Simulation summary

Task: estimate the DFT-PBE result for a (11-20) film of Bi (about 14 Å thick, with Sn for the outermost Bi).
Answer: average nearest-neighbor distance 3.051 angstrom, thickness between the outermost atoms 11.09 angstrom and separation between a replacement atom and the closest atom in the rest of the thin film 3.046 angstrom

Task: estimate the DFT-PBEsol result for the (001) face of RbFeS$_2$ in No. 15 (slab thickness = 7.2 Å).
Answer: average nearest-neighbor distance 2.404 angstrom, film thickness measured between the outermost atomic centers 6.747 angstrom and shortest interatomic distance d$_{min}$ 2.061 angstrom

Q: What does DFT-PBEsol give for the (110) surface of Heusler MnRh2Ge in Fm-3m (6.4 Å film)?
A: The average nearest-neighbor distance is 2.531 angstrom, the film thickness measured between the outermost atomic centers is 4.486 angstrom and the shortest interatomic distance d$_{min}$ is 2.453 angstrom.

Q: What does DFT-PBEsol give for the (11$\bar{2}$0) face of ilmenite-type MgSnO$_3$ in No. 148 (slab thickness = 10.6 Å)?
A: The average nearest-neighbor distance is 2.015 angstrom, the film thickness measured between the outermost atomic centers is 10.02 angstrom and the shortest interatomic distance d$_{min}$ is 1.912 angstrom.

Q: What does DFT-PBE give for the (001) face of IrRu$_2$NiGe$_2$ in No. 115 (slab thickness = 6.2 Å)?
A: The average nearest-neighbor distance is 2.617 angstrom, the film thickness measured between the outermost atomic centers is 3.970 angstrom and the shortest interatomic distance d$_{min}$ is 2.616 angstrom.

Q: What does DFT-PBE give for the (11$\bar{2}$0) face of Y$_2$ScInN$_4$ in No. 166 (slab thickness = 8.5 Å)?
A: The average nearest-neighbor distance is 2.233 angstrom, the film thickness measured between the outermost atomic centers is 6.755 angstrom and the shortest interatomic distance d$_{min}$ is 2.144 angstrom.

Q: What does DFT-PBEsol give for the (110) face of L10 NiPd (slab thickness = 3.8 Å)?
A: The average nearest-neighbor distance is 2.451 angstrom, the film thickness measured between the outermost atomic centers is 1.992 angstrom and the shortest interatomic distance d$_{min}$ is 2.409 angstrom.

Task: estimate the PBE+D3(BJ) result for a 2D form of HfSnSe$_2$Te$_2$ in No. 6 (1 monolayer).
Answer: average nearest-neighbor distance 2.747 angstrom, thickness between the outermost atoms 3.438 angstrom, a-axis length 3.808 angstrom and unit-cell parameter b 6.955 angstrom

Q: What does DFT-PBE give for the (110) face of VTaC$_2$ in No. 123 (slab thickness = 6.5 Å)?
A: The average nearest-neighbor distance is 2.097 angstrom, the film thickness measured between the outermost atomic centers is 4.493 angstrom and the shortest interatomic distance d$_{min}$ is 1.979 angstrom.

Task: estimate the DFT-PBEsol result for the (110) face of body-centered cubic Au (slab thickness = 9.2 Å).
Answer: average nearest-neighbor distance 2.799 angstrom, film thickness measured between the outermost atomic centers 6.855 angstrom and shortest interatomic distance d$_{min}$ 2.791 angstrom

Task: estimate the DFT-PBEsol result for the (001) face of Fe in No. 225 (slab thickness = 5.1 Å) (remark: doubtful).
Answer: average nearest-neighbor distance 2.368 angstrom, film thickness measured between the outermost atomic centers 3.295 angstrom and shortest interatomic distance d$_{min}$ 2.368 angstrom

Task: estimate the DFT-PBE result for the (110) face of zinc-blende CdS in No. 216 (slab thickness = 12.5 Å).
Answer: average nearest-neighbor distance 2.515 angstrom, film thickness measured between the outermost atomic centers 10.77 angstrom and shortest interatomic distance d$_{min}$ 2.478 angstrom

Task: estimate the rev-vdW-DF2 result for a 2D form of WMoO$_6$ in No. 6 (2 monolayers).
Answer: average nearest-neighbor distance 1.787 angstrom, thickness between the outermost atoms 13.57 angstrom and average interlayer spacing 7.213 angstrom

Task: estimate the DFT-PBEsol result for the (110) face of cubic BN (slab thickness = 5.1 Å).
Answer: average nearest-neighbor distance 1.483 angstrom, film thickness measured between the outermost atomic centers 3.807 angstrom and shortest interatomic distance d$_{min}$ 1.456 angstrom

Q: What does DFT-PBEsol give for the (101) face of HfZrN$_2$ in No. 141 (slab thickness = 8.1 Å)?
A: The average nearest-neighbor distance is 2.133 angstrom, the film thickness measured between the outermost atomic centers is 6.969 angstrom and the shortest interatomic distance d$_{min}$ is 2.085 angstrom.

Q: What does DFT-PBEsol give for the (100) face of BaAl$_4$ in No. 139 (slab thickness = 13.6 Å)?
A: The average nearest-neighbor distance is 2.831 angstrom, the film thickness measured between the outermost atomic centers is 11.51 angstrom and the shortest interatomic distance d$_{min}$ is 2.635 angstrom.

Task: estimate the DFT-PBEsol result for the (010) face of Li$_2$TaNbO$_6$ in No. 38 (slab thickness = 13.1 Å).
Answer: average nearest-neighbor distance 1.886 angstrom, film thickness measured between the outermost atomic centers 12.52 angstrom and shortest interatomic distance d$_{min}$ 1.772 angstrom

Q: What does DFT-PBE give for the (110) face of HfZr$_2$Ti$_2$N$_5$ in No. 139 (slab thickness = 8.9 Å)?
A: The average nearest-neighbor distance is 2.129 angstrom, the film thickness measured between the outermost atomic centers is 6.896 angstrom and the shortest interatomic distance d$_{min}$ is 2.006 angstrom.

Task: estimate the DFT-PBEsol result for the (111) face of AuCu3-type LaPd$_3$ (slab thickness = 4.8 Å).
Answer: average nearest-neighbor distance 2.799 angstrom, film thickness measured between the outermost atomic centers 2.886 angstrom and shortest interatomic distance d$_{min}$ 2.743 angstrom

Task: estimate the DFT (r2SCAN) result for a 2D form of Mo$_4$SeS$_5$Te$_2$.
Answer: average nearest-neighbor distance 2.463 angstrom, thickness between the outermost atoms 3.916 angstrom, a-axis length 3.292 angstrom, unit-cell parameter b 11.33 angstrom, avg. distance from S to its 3 NNs 2.412 angstrom and avg. distance from Se to its 3 NNs 2.524 angstrom

Q: What does DFT-PBE give for the (11$\bar{2}$0) face of Pb$_2$SnS$_2$Se in No. 156 (slab thickness = 8.5 Å)?
A: The average nearest-neighbor distance is 2.730 angstrom, the film thickness measured between the outermost atomic centers is 6.579 angstrom and the shortest interatomic distance d$_{min}$ is 2.633 angstrom.

Task: estimate the DFT-PBE result for the (0001) face of hcp Ag in No. 194 (slab thickness = 9.6 Å).
Answer: average nearest-neighbor distance 2.916 angstrom, film thickness measured between the outermost atomic centers 7.121 angstrom and shortest interatomic distance d$_{min}$ 2.909 angstrom

Q: What does DFT-PBE give for the (110) face of rock-salt TaC (slab thickness = 11.1 Å)?
A: The average nearest-neighbor distance is 2.189 angstrom, the film thickness measured between the outermost atomic centers is 9.535 angstrom and the shortest interatomic distance d$_{min}$ is 2.103 angstrom.

Q: What does PBE+D3(BJ) give for a 2D form of SbBr$_3$ in No. 12 (2 monolayers)?
A: The average nearest-neighbor distance is 2.826 angstrom, the thickness between the outermost atoms is 9.762 angstrom and the average interlayer spacing is 6.452 angstrom.